Computed values

TiW [Cmmm] was studied in PBEsol, where its near-Fermi-level density of states (DOS, window half-width ≈ 0.2 eV) equals 1.400 states/eV per atom and its average band velocity magnitude at E_F equals 4.019 10⁵ m/s.
Within PBE+D3(BJ), an atomically thin sheet of ZrSeTe [#156] (1L nanosheet) is found to have a near-Fermi-level density of states (DOS, window half-width ≈ 0.2 eV) of 0.264 states/eV per atom.
The (0001) surface of hcp Zn [P63/mmc] (16.2 Å film) was studied in PBEsol, where its near-Fermi-level density of states (DOS, window half-width ≈ 0.2 eV) equals 0.203 states/eV per atom.
a (110)-oriented PtNi2 surface [#139] (thickness t = 3.7 Å) was studied in PBEsol, where its near-Fermi-level density of states (DOS, window half-width ≈ 0.2 eV) equals 1.674 states/eV per atom, its spin polarisation near the Fermi level equals -62.23 % and its maximum site-projected spin moment equals 0.766 μ_B.